First-principles data

According to r2SCAN+rVV10, the etch step (*Ge)GeHCl2 → *GeH + GeCl2(g) (GeCl2 leaving) on Ge(111) with a monolayer of H (one on each outermost Ge atom) (1.25 nm² supercell) has a zero-point correction to the activation barrier of -0.06 eV and a ΔE_ZPE to the separated products of -0.05 eV. According to r2SCAN+rVV10, the reaction O-H* + SiMe2(OMe)2 → O-SiMe2(OMe)* + MeOH (first ligand exchange) on SiO2(101) (α-cristobalite, 4.9 single silanols/nm²) (1.63 nm² surface cell) has a zero-point vibrational energy (ZPVE) correction to the barrier from the adsorbed state of -0.13 eV, a ZPE correction to the TS energy (relative to separated reactants) of -0.12 eV, a change in zero-point energy upon adsorption, before any reaction of 0.01 eV and a reaction zero-point energy change ΔZPE (infinitely separated reactants to infinitely separated products) of 0.01 eV. According to r2SCAN+rVV10, the etch step CH2F2(g) → CH2F (on 1 S) + F (on 1 Zn) (CH2F2 breaking its C-F bond) on adsorbate-free zinc-blende ZnS(110) surface (surface unit cell of 1.22 nm²) has a zero-point energy contribution to the activation energy from the adsorbed state of -0.04 eV, a ZPE correction to the transition-state energy (vs. separated reactants) of -0.02 eV, a ZPE correction to E_ads before reaction of 0.03 eV and a zero-point contribution to the reaction energy, referenced to the separated reactants and taken to the product of -0.01 eV. According to r2SCAN+rVV10, the reaction H2O(g) → OH* + H* (dissociative adsorption; OH goes to the In atom and H to the N atom) at two bonded surface atoms (bare In and bare N) on bare InN(11-20) (surface cell area 1.40 nm²) has a ZPE contribution to the surface reaction barrier E_a, referenced to the adsorbed reactant of -0.13 eV, a ZPE correction to the transition state energy, referenced to the separated reactants of -0.03 eV, a ZPE(adsorbed state before reaction) − ZPE(separated reactants) of 0.10 eV and a ΔE_ZPE of the product state, referenced to the separated reactants of 0.08 eV.